compound & symmetry & method & result \\
\hline
ZnAgK$_{2}$Br$_{5}$ & Cmc2$_{1}$ & r2SCAN+rVV10 & nearest-neighbour Zn–Br distance 2.40 Å; nearest-neighbour Ag–Br distance 2.69 Å; nearest-neighbour K–Br distance 3.19 Å \\
VTiRb$_{2}$S$_{4}$ & Fddd & r2SCAN+rVV10 & distance to the convex hull 90 meV/atom; crystal binding energy relative to isolated atoms 4.43 eV atom⁻¹; density 2.93 g/cm3 \\
Co4GaSb12 & Im-3 & DFT-r2SCAN & single-crystal elastic constant C11 192 GPa; single-crystal elastic constant C12 40.7 GPa; single-crystal elastic constant C44 47.3 GPa \\
Zr5Sn & Cmmm & DFT-r2SCAN & Fermi-level density of states 0.86 per eV per atom \\